First-principles data

compound & symmetry & case & functional & remark & result \\
\hline
orthorhombic TiNiSi & - & point defect Ni$_{Ti}^{0}$, periodic cell with 24 atoms & r²SCAN+rVV10 & - & density of states within about 0.4 eV of the Fermi level 0.615 states/eV per atom \\
TaNbMo$_{2}$P$_{4}$ & #156 & - & DFT (r2SCAN) & - & density of states within about 0.4 eV of the Fermi level 0.379 states/eV per atom \\
V15Al & Pm-3m & - & DFT (LDA) & - & density of states within about 0.4 eV of the Fermi level 1.444 states/eV per atom \\
TiVRu4Ni2 & Cmmm & - & DFT (LDA) & - & density of states within about 0.4 eV of the Fermi level 0.918 states/eV per atom \\
Y8Ge3PS4 & R-3m & neutral Y interstitial, 32-atom cell & DFT (r2SCAN) & - & density of states within about 0.4 eV of the Fermi level 0.236 states/eV per atom \\
U2Co2Al & P4/mbm & Fe substituting for Co, 1 in 12 & r²SCAN+rVV10 & - & density of states within about 0.4 eV of the Fermi level 1.724 states/eV per atom \\
Ba$_{5}$CaMg$_{4}$ & #123 & - & DFT (r2SCAN) & - & density of states within about 0.4 eV of the Fermi level 1.026 states/eV per atom \\
β-Ti$_{3}$Au & - & - & rev-vdW-DF2 & - & density of states within about 0.4 eV of the Fermi level 1.139 states/eV per atom \\
YMnCo$_{4}$ & #216 & - & DFT-PBEsol & - & density of states within about 0.4 eV of the Fermi level 1.083 states/eV per atom; spin polarisation near the Fermi level -58.41 %; largest spin moment on one atom 3.696 μB \\
Ir$_{2}$ZnGa & #225 & point defect Ge$_{Ga}$, substitution level 1/8 & DFT (r2SCAN) & - & density of states within about 0.4 eV of the Fermi level 0.244 states/eV per atom \\
TaWV$_{2}$S$_{8}$ & #156 & point defect Vac$_{S}^{0}$ (site 4 of 8), periodic cell with 36 atoms & optB88-vdW & - & density of states within about 0.4 eV of the Fermi level 0.442 states/eV per atom; spin polarisation near the Fermi level -13.69 %; net spin moment of the cell 4.812 μB; largest spin moment on one atom 0.846 μB \\
Nb$_{3}$MoS$_{7}$Se & #160 & point defect V$_{S}^{0}$ (site 7 of 7), periodic cell with 36 atoms & GAM & - & density of states within about 0.4 eV of the Fermi level 0.513 states/eV per atom \\
Pt$_{4}$S$_{2}$Se$_{3}$Te$_{3}$ & #1 & - & DFT (LDA) & - & density of states within about 0.4 eV of the Fermi level 0.332 states/eV per atom \\
Hf$_{4}$AlP & #97 & point defect Ti$_{Hf}$, substitution level 1/16 & DFT (r2SCAN) & - & density of states within about 0.4 eV of the Fermi level 0.433 states/eV per atom \\
BaCu$_{2}$Al$_{3}$ & #63 & point defect Au$_{Cu}$, substitution level 1/8 & HSE12 & - & density of states within about 0.4 eV of the Fermi level 0.197 states/eV per atom \\
Co$_{2}$AgZn$_{9}$ & #123 & point defect Co$_{Zn}^{0}$ (site 1 of 4), periodic cell with 48 atoms & r²SCAN+rVV10 & - & density of states within about 0.4 eV of the Fermi level 0.349 states/eV per atom; spin polarisation near the Fermi level -34.01 %; net spin moment of the cell 13.95 μB; largest spin moment on one atom 1.803 μB \\
Ra$_{2}$LuMoO$_{6}$ & #139 & point defect P$_{O}$, substitution level 1/18 & r²SCAN-L & - & density of states within about 0.4 eV of the Fermi level 0.354 states/eV per atom \\
kotulskite (palladium monotelluride) & - & - & HSE12s & doubtful & density of states within about 0.4 eV of the Fermi level 0.365 states/eV per atom \\
Ti$_{2}$Rh$_{9}$Cu & #123 & point defect V$_{Rh}^{0}$ (site 4 of 4), periodic cell with 48 atoms & hybrid DFT (HSE06) & - & density of states within about 0.4 eV of the Fermi level 0.579 states/eV per atom \\
Ga4N2PSb & Pmm2 & neutral Ga-on-P antisite, 32-atom cell & DFT (r2SCAN) & - & density of states within about 0.4 eV of the Fermi level 0.132 states/eV per atom \\
Sc$_{4}$IrCo$_{2}$ & #166 & point defect Zn$_{Co}$, substitution level 1/8 & hybrid DFT (HSE06) & - & density of states within about 0.4 eV of the Fermi level 0.466 states/eV per atom \\
MgSc$_{5}$Zn$_{4}$ & #123 & point defect Ta$_{Sc}$ (site 3 of 3), substitution level 1/20 & DFT (r2SCAN) & - & density of states within about 0.4 eV of the Fermi level 0.781 states/eV per atom \\
TiCr$_{6}$P$_{4}$ & #187 & - & DFT-PBEsol & - & density of states within about 0.4 eV of the Fermi level 1.035 states/eV per atom \\
TaCo$_{6}$Al & #187 & point defect V$_{Co}^{0}$ (site 2 of 2), periodic cell with 24 atoms & hybrid DFT (HSE06) & - & density of states within about 0.4 eV of the Fermi level 0.273 states/eV per atom; spin polarisation near the Fermi level -12.77 %; net spin moment of the cell 25.14 μB; largest spin moment on one atom 1.881 μB \\
Pd$_{3}$Au$_{12}$In & #123 & point defect V$_{Pd}^{0}$ (site 1 of 2), periodic cell with 32 atoms & hybrid DFT (HSE06) & - & density of states within about 0.4 eV of the Fermi level 0.239 states/eV per atom \\
Ti5SbP2 & I4/mcm & - & DFT (r2SCAN) & - & density of states within about 0.4 eV of the Fermi level 0.617 states/eV per atom \\
MnCo2Ge & Fm-3m & As substituting for Co, 1 in 16 & DFT-PBEsol & - & density of states within about 0.4 eV of the Fermi level 0.453 states/eV per atom; spin polarisation near the Fermi level 35.22 %; net spin moment of the cell 40 μB; largest spin moment on one atom 3.039 μB \\
Hf4ZrCN4 & I4mm & - & TM & doubtful & density of states within about 0.4 eV of the Fermi level 0.262 states/eV per atom \\
5H-CaAlSi & P-6m2 & Sn substituting for Si (site 3 of 3), 1 in 20 & DFT (r2SCAN) & - & density of states within about 0.4 eV of the Fermi level 0.313 states/eV per atom \\
corundum-type vanadium sesquioxide & - & point defect H$_{O}$, 16.7% H doping & hybrid DFT (HSE06) & - & density of states within about 0.4 eV of the Fermi level 0.003 states/eV per atom; net spin moment of the cell 9 μB; largest spin moment on one atom 2.179 μB \\
LaTi$_{2}$Ir$_{2}$ & #139 & point defect V$_{Ti}^{0}$, periodic cell with 25 atoms & hybrid DFT (HSE06) & - & density of states within about 0.4 eV of the Fermi level 0.725 states/eV per atom \\
Sc$_{6}$AsP$_{2}$Sb$_{2}$Bi & #12 & - & DFT (r2SCAN) & - & density of states within about 0.4 eV of the Fermi level 0.212 states/eV per atom; energy of mixing from Sc6As3Sb2Bi and Sc6P3Sb2Bi in the C2/m structure 3.274 meV/atom \\